| compound | space group | system | observed | theory | remark | result |
|---|---|---|---|---|---|---|
| AlB₂N₃ | Cmc2₁ | - | - | GGA-PBEsol | - | static permittivity 9 |
| GeSi₅C₅Sn | Cm | neutral Si vacancy defect (v_Si) (site 4 of 5), 36-atom cell, μ_i = μ_i(pure element) | - | GGA-PBEsol | doubtful | defect formation energy -0.5 eV |
| antifluorite Na₂Se | Fm3̄m | - | - | WC | - | calculated band gap 1.9 eV |
| L21 InCu₂Lu | - | Zn on the In site (Zn_In), site fraction 1/8 | - | GGA-PBE | - | substitution energy 0.4 eV |
| ordered Sb₂Se₁.₅Te₁.₅ | C2/m | - | - | GGA-PBE | - | energy of formation -0.2 eV per atom |
| Al₂CaSi₂ | P3̄m1 | Ga on the Al site (Ga_Al), 25% Ga doping | - | RPBE | - | density of states within about 0.4 eV of the Fermi level 0.146 states/eV per atom |
| tetragonal MoO₂ (001) | - | d_slab = 4.8 Å | MoO2 (P21/c): work function 5.9 eV (photoemission spectroscopy) | GGA-PBE | - | work function 3.2 eV |
| RuSrBaO₄ (100) | I4mm | d_slab = 3.9 Å | - | MACE-MPA-0 (machine-learned potential) | - | surface energy 0.7 J/m² |
| WSeTe | P6₃mc | two-dimensional (2D) nanosheet, thickness of 2 layers | - | r²SCAN | doubtful | ionization potential 4.1 eV |
| ordered Na₀.₅Li₀.₅TaO₃ | R3 | neutral Ta vacancy defect (v_Ta) (site 1 of 2), 40 atoms per supercell | - | HSE06@PBE | - | calculated gap between filled and empty levels 2.867 eV; net spin moment of the cell 1 μB; largest spin moment on one atom 0.214 μB |
| Mo₃W₂Nb (100) | C2/m | d_slab = 14.2 Å | - | r²SCAN | - | work function 4.1 eV |
| CuScS₂ (112̄0) | P3m1 | d_slab = 9.3 Å | - | HSEsol | - | ionization potential 5.6 eV |